First-principles data

* rhombohedral MgPt in R-3m, rhombohedral: r2SCAN meta-GGA volume 16 Å³ per atom